Simulation summary

We ran ωB97X-D3(BJ) on gaseous ReOF⁻ (doublet, anion of: fluorooxorhenium) and found that its Re–O separation is 1.696 Å, its Re–F separation is 1.915 Å and its F–Re–O angle is 180 deg.